Simulation summary

We ran r2SCAN meta-GGA on the (10-11) surface of Ru4Ir3 (R-3m) and found that its workfunction is 5.0 eV.
When the (0001) surface of Zr5Sn3S (P63/mcm) is calculated with r2SCAN meta-GGA, the workfunction is 3.4 eV.
When the (100) surface of YMgSn2 (I-42m) is calculated with r2SCAN meta-GGA, the workfunction is 4.2 eV.
When the (110) surface of Co5Ga3 (Cmmm) is calculated with r2SCAN meta-GGA, the workfunction is 4.6 eV.
We ran r2SCAN meta-GGA on the (101) face of dicobalt boride (Co2B) (I4/mcm) and found that its workfunction is 4.4 eV.
When the AlNbIr2(001) surface (P4/mmm) is calculated with r2SCAN meta-GGA, the workfunction is 4.4 eV.
We ran r2SCAN meta-GGA on the Sc5C(30-2) surface (C2/m) and found that its workfunction is 3.4 eV.
When the Mn2CaGe2(001) surface (I4/mmm) is calculated with r2SCAN meta-GGA, the workfunction is 2.6 eV.
When the CuPrGe2(110) surface (Cmcm) is calculated with r²SCAN+rVV10, the workfunction is 3.1 eV.
When the Sb3Te2(01-15) surface (R-3m) is calculated with r2SCAN meta-GGA, the workfunction is 4.7 eV.
When the Al4CoMg(011) surface (Pmma) (non-spin-polarized) is calculated with r2SCAN meta-GGA, the workfunction is 3.8 eV.
When the PbSi3(110) surface (P-4m2) is calculated with r²SCAN+rVV10, the workfunction is 4.5 eV.